Calculated properties

Formula, Case, Method, Remark, O 1s core-level binding energy shift relative to the O average in the defect-free film [eV]
InGaZnO4 in the amorphous phase, "O atom (of a hydroxyl; neighbours Ga at 1.91 Å (which has 4 O), In at 2.21 Å (6 O); H at 0.974 Å; 0.97 Å from the defect) at interstitial H (charge -1; as a hydroxyl; nearest metals Ga at 2.5 Å, Ga at 2.7 Å, In at 2.7 Å, Zn at 2.7 Å and Ga at 2.8 Å)", LAK ΔSCF on r²SCAN geometries, "a learned potential made the glass; it may ionize in a larger cell; metals trap two of the electrons, and in HSE06 such forms are almost never as stable as charge +1; includes a lasting rearrangement of the glass; without the cell's charged background, about 0.2 eV higher per unit of positive charge", 1.76